Computed values

PBEsol predicts that a (101̄0)-oriented trigonal Cs₂UI₆ surface in P3̄m1 (t_film = 14.3 Å) has a mean distance to the nearest neighbour of 3.179 Å, a distance between the film's outermost nuclei of 12.01 Å and a shortest distance between two atoms of 2.947 Å.
PBEsol predicts that a thin (100)-oriented layer of Pd₂AuIn₂ (thickness ≈ 11 Å, indices referred to the ordered cell, Cu substituted for the outermost In) has a mean distance to the nearest neighbour of 2.657 Å, a height between the outermost atoms of 9.818 Å and a distance from a replaced site to the nearest atom of the rest of the film of 2.574 Å.
HSE06 gives a (100)-oriented tetragonal Li₂SrSnSe₄ surface in I4̄2m (t_film = 10.5 Å) a mean distance to the nearest neighbour of 2.609 Å, a distance between the film's outermost nuclei of 10.12 Å and a shortest distance between two atoms of 2.505 Å.
r2SCAN predicts that a (112̄0)-oriented hexagonal ordered Mg₂RhSn₀.₅Ge₀.₅ surface in P6̄m2 (t_film = 4.4 Å) has a mean distance to the nearest neighbour of 2.625 Å, a distance between the film's outermost nuclei of 3.126 Å and a shortest distance between two atoms of 2.328 Å.
r2SCAN predicts that a (100)-oriented tetragonal Nb₄VGe₃ surface in I4/mcm (t_film = 10.0 Å) has a mean distance to the nearest neighbour of 2.598 Å, a distance between the film's outermost nuclei of 9.238 Å and a shortest distance between two atoms of 2.507 Å.
r2SCAN predicts that a (101̄0)-oriented trigonal Y₂ZrN₃ surface in P3̄m1 (t_film = 8.7 Å) has a mean distance to the nearest neighbour of 2.227 Å, a distance between the film's outermost nuclei of 7.564 Å and a shortest distance between two atoms of 2.041 Å.
r2SCAN gives a (100)-oriented monoclinic SrAu₃Si₂ surface in C2/m (t_film = 14.6 Å) a mean distance to the nearest neighbour of 2.586 Å, a distance between the film's outermost nuclei of 12.97 Å and a shortest distance between two atoms of 2.419 Å.
PBEsol gives a (110) film of Y5Te (about 13 Å thick, with Lu for the outermost Y) a mean distance to the nearest neighbour of 3.211 Å, a height between the outermost atoms of 11.18 Å and a distance from a replaced site to the nearest atom of the rest of the film of 3.054 Å.
PBEsol predicts that a thin (101̄0)-oriented layer of Mn₃Sn (ca. 9 Å thick, outermost tin exchanged for platinum) (remark: doubtful) has a mean distance to the nearest neighbour of 2.451 Å, a height between the outermost atoms of 7.512 Å and a distance from a replaced site to the nearest atom of the rest of the film of 2.570 Å.
r2SCAN predicts that a (110)-oriented tetragonal RhPt₂Zn₃ surface in P4/mmm (t_film = 10.7 Å) has a mean distance to the nearest neighbour of 2.576 Å, a distance between the film's outermost nuclei of 8.902 Å and a shortest distance between two atoms of 2.532 Å.
HSE06 gives a (010)-oriented monoclinic ordered Cs₀.₄Li₀.₆Br surface in C2/m (t_film = 8.7 Å) a mean distance to the nearest neighbour of 2.709 Å, a distance between the film's outermost nuclei of 7.784 Å and a shortest distance between two atoms of 2.399 Å.
r2SCAN gives a (110)-oriented cubic ScAgCuIn surface in F4̄3m (t_film = 11.5 Å) a mean distance to the nearest neighbour of 2.798 Å, a distance between the film's outermost nuclei of 9.629 Å and a shortest distance between two atoms of 2.729 Å.
r2SCAN gives a (112̄0)-oriented rhombohedral Ti₂InN surface in R3m (t_film = 7.6 Å) a mean distance to the nearest neighbour of 2.232 Å, a distance between the film's outermost nuclei of 6.307 Å and a shortest distance between two atoms of 1.921 Å.
HSE06 predicts that a (112̄0)-oriented rhombohedral KBiSTe surface in R3m (t_film = 8.6 Å) has a mean distance to the nearest neighbour of 2.786 Å, a distance between the film's outermost nuclei of 7.152 Å and a shortest distance between two atoms of 2.529 Å.
r2SCAN gives a (101)-oriented tetragonal Ta₄IrCo surface in P4/mcc (t_film = 3.9 Å) a mean distance to the nearest neighbour of 2.419 Å, a distance between the film's outermost nuclei of 2.119 Å and a shortest distance between two atoms of 2.289 Å.
r2SCAN gives a (100)-oriented tetragonal Fe₄CoPt₃ surface in I4/mmm (t_film = 9.4 Å) a mean distance to the nearest neighbour of 2.554 Å, a distance between the film's outermost nuclei of 8.017 Å and a shortest distance between two atoms of 2.473 Å.
r2SCAN predicts that a (110)-oriented tetragonal IrRh₄ surface in I4/m (t_film = 8.5 Å) has a mean distance to the nearest neighbour of 2.603 Å, a distance between the film's outermost nuclei of 7.406 Å and a shortest distance between two atoms of 2.577 Å.
HSE06 predicts that a (100)-oriented monoclinic SrSnS₂ surface in P2₁/m (t_film = 8.4 Å) has a mean distance to the nearest neighbour of 2.689 Å, a distance between the film's outermost nuclei of 8.317 Å and a shortest distance between two atoms of 2.521 Å.
HSE06 gives a (110)-oriented monoclinic AuSbTe surface in C2/c (t_film = 8.4 Å) a mean distance to the nearest neighbour of 2.696 Å, a distance between the film's outermost nuclei of 7.404 Å and a shortest distance between two atoms of 2.669 Å.
HSE06 gives a (112̄0)-oriented rhombohedral Pb₃Sn₂Se₂Te₃ surface in R3m (t_film = 6.6 Å) a mean distance to the nearest neighbour of 2.822 Å, a distance between the film's outermost nuclei of 4.647 Å and a shortest distance between two atoms of 2.528 Å.
PBEsol predicts that a (100)-oriented tetragonal TmCo₂B₂C surface in I4/mmm (t_film = 6.9 Å) has a mean distance to the nearest neighbour of 1.806 Å, a distance between the film's outermost nuclei of 5.435 Å and a shortest distance between two atoms of 1.455 Å.
r2SCAN gives a (111)-oriented cubic WO₂ surface in Fm3̄m (t_film = 14.1 Å) a mean distance to the nearest neighbour of 2.085 Å, a distance between the film's outermost nuclei of 12.60 Å and a shortest distance between two atoms of 2.022 Å.
HSE06 predicts that a (110)-oriented tetragonal ordered PbSe₀.₅Te₀.₅ surface in I4₁/amd (t_film = 8.9 Å) has a mean distance to the nearest neighbour of 2.906 Å, a distance between the film's outermost nuclei of 7.122 Å and a shortest distance between two atoms of 2.853 Å.
r2SCAN gives a (311)-oriented L12 Fe₃Ga surface in Pm3̄m (t_film = 5.4 Å) a mean distance to the nearest neighbour of 2.477 Å, a distance between the film's outermost nuclei of 4.492 Å and a shortest distance between two atoms of 2.432 Å.
r2SCAN predicts that a (100)-oriented tetragonal MgAl₂GeN₄ surface in I4̄2m (t_film = 9.0 Å) has a mean distance to the nearest neighbour of 1.846 Å, a distance between the film's outermost nuclei of 8.830 Å and a shortest distance between two atoms of 1.747 Å.
PBEsol predicts that a (101) film of YAuBi2 (about 8 Å thick ({112} on the underlying tetragonal axes), with Sb for the outermost Bi) has a mean distance to the nearest neighbour of 2.939 Å, a height between the outermost atoms of 7.189 Å and a distance from a replaced site to the nearest atom of the rest of the film of 2.738 Å.
PBEsol predicts that a (010)-oriented orthorhombic IrAl₃ surface in Pnma (t_film = 11.5 Å) has a mean distance to the nearest neighbour of 2.495 Å, a distance between the film's outermost nuclei of 9.819 Å and a shortest distance between two atoms of 2.477 Å.
PBEsol predicts that a (100)-oriented tetragonal MnCo₅Ga₂ surface in I4/mmm (t_film = 6.0 Å) has a mean distance to the nearest neighbour of 2.384 Å, a distance between the film's outermost nuclei of 4.510 Å and a shortest distance between two atoms of 2.341 Å.
HSE06 predicts that the (010) surface of Ga5P3As2 in Cm (7.8 Å film) has a mean distance to the nearest neighbour of 2.359 Å, a distance between the film's outermost nuclei of 6.514 Å and a shortest distance between two atoms of 2.325 Å.
r2SCAN predicts that the (010) surface of Ca2PtP in Amm2 (6.4 Å film) has a mean distance to the nearest neighbour of 2.646 Å, a distance between the film's outermost nuclei of 4.680 Å and a shortest distance between two atoms of 2.269 Å.
r2SCAN gives a (001)-oriented orthorhombic SrNiO₃ surface in Pnma (t_film = 10.7 Å) a mean distance to the nearest neighbour of 1.943 Å, a distance between the film's outermost nuclei of 10.22 Å and a shortest distance between two atoms of 1.718 Å.
r2SCAN predicts that a (101̄0)-oriented hexagonal TiNbGe surface in P6̄2m (t_film = 17.8 Å) has a mean distance to the nearest neighbour of 2.607 Å, a distance between the film's outermost nuclei of 16.34 Å and a shortest distance between two atoms of 2.519 Å.